Calculated properties

ScB2 (scandium diboride), (11-20) film, about 8 Å thick, with magnesium in place of the outermost scandium by r2SCAN meta-GGA => work function 4.44 eV
MgZnSiO4 (Imma), Al substitutional on Si (Al_Si), 1 out of 8 by r2SCAN meta-GGA => calculated gap between filled and empty levels 0.000 eV
GaAlN2 (P3m1), (11-20) surface, 9.5 Å film by HSE06@PBE => calculated smallest direct gap 3.466 eV
RuPdSi4 (R-3m), Ge substitutional on Si (Ge_Si) (10-fold site), 1 out of 16 by DFT-LDA => density of states within about 0.4 eV of the Fermi level 0.368 states/eV per atom
face-centered cubic gold, (311) slab, 3.7 Å thick layer by DFT (PBE) => density of states within about 0.2 eV of the Fermi level 0.373 states/eV per atom
ZrTi2N3 (C2/m), Hf substitutional on Zr (Hf_Zr), 1 out of 5 by vdW-DF-cx => density of states within about 0.4 eV of the Fermi level 0.423 states/eV per atom
corundum-type Ti2O3 (R-3c), (0001) surface, 4.7 Å film by DFT-LDA (remark: doubtful: it includes the strain energy of another functional's geometry) => surface energy 1.42 J/m2
ZnSnAsSb (R3m) by DFT (PBEsol) (remark: without LO-TO splitting) => highest zone-center phonon 226 cm-1
BaCuB2O5 (C2), neutral O self-interstitial (O_i), relative to the pure elements, supercell of 27 atoms by DFT (PBE) (remark: doubtful) => formation energy 0.96 eV
MoSi2-type FeAl2 (I4/mmm), (100) slab, 8.9 Å thick layer by DFT (PBEsol) (remark: doubtful) => work function 4.26 eV
Mn3Ni2Si (Fd-3m) by DFT (PBEsol) => lattice constant a 10.51 Å [lab value: a = 10.757 Å (eta (unfilled Ti2Ni type))]
chalcopyrite ZnGeP2 (I-42d), neutral Ge vacancy, 32-atom cell by DFT (PBE) => mean outward shift of the defect site's first shell of neighbours -0.117 Å, largest shift of a host atom 0.122 Å